DFT results

Cs2TcBr4I2 in I4/mmm, No. 139 / rev-vdW-DF2 / electronic DOS in a window of about ±0.2 eV centered on the Fermi energy: 1.431 states/eV per atom
AgAu5O4 in C2/m, No. 12 / DFT (r2SCAN) / theoretical density: 11.59 g cm⁻³ / mean distance to the closest neighbouring atom: 2.024 angstrom / a: 9.926 angstrom / b-axis lattice constant: 6.636 angstrom / unit-cell parameter c: 5.565 angstrom / conventional unit-cell parameter β: 115.3 degrees
europium dicarbide (100) surface in I4/mmm, No. 139, slab thickness = 3.8 Å / hybrid DFT (HSE06) / VBM depth below vacuum: 4.45 eV
Pt2PdNi6 in P42/mnm, (100) surface, 11.5 Å film / DFT-PBEsol / total magnetic moment per atom: 0.60 Bohr magnetons per atom
BeGaSiN3 in Cc, No. 9 / DFT (r2SCAN) / theoretical density: 4.425 g cm⁻³ / mean distance to the closest neighbouring atom: 1.772 angstrom / a: 8.939 angstrom / b-axis lattice constant: 5.158 angstrom / unit-cell parameter c: 5.669 angstrom / conventional unit-cell parameter β: 121.3 degrees
C49 titanium disilicide, Mo on the Si site (12-fold site), 25% Mo substitution / DFT (r2SCAN) / electronic DOS in a window of about ±0.4 eV centered on the Fermi energy: 0.472 states/eV per atom
WCoPt2 in Cmcm, No. 63 / DFT-PBEsol / cell volume per atom: 13.8 Å^3/atom
Y2HfIr3 in P4/mmm, No. 123, neutral Ir vacancy (12-fold site), 24-atom host supercell / vdW-DF-cx / electronic DOS in a window of about ±0.4 eV centered on the Fermi energy: 0.585 states/eV per atom
Cs2As3 in Fmmm, No. 69, neutral Cs self-interstitial, 30-atom host supercell, Cs-rich regime / r2SCAN+D4 (remark: doubtful: it includes the strain energy of another functional's geometry) / E_form: 0.37 eV
MgZn4Se4Te in Imm2, No. 44 / DFT-PBEsol / lowest Γ-point phonon frequency excluding acoustic modes (imaginary reported as negative): 42.07 cm^-1
Zr8Pt2InGa5 in I4/mmm, No. 139 / DFT-PBEsol / electronic DOS in a window of about ±0.4 eV centered on the Fermi energy: 0.666 states/eV per atom / G_Hill: 51.65 GPa / Hill Young's modulus EH: 135.8 GPa / ω_max(Γ) of the simulation cell: 255.8 cm^-1 / E_mix (ref. Zr4PtIn3 and Zr4PtGa3, both P4/mmm): 5.822 meV atom⁻¹ / Voigt-Reuss-Hill Poisson ratio ν_VRH: 0.315
Sn4Ge5Si7 in P3m1, No. 156 / DFT (r2SCAN) / a: 4.084 angstrom / unit-cell parameter c: 27.00 angstrom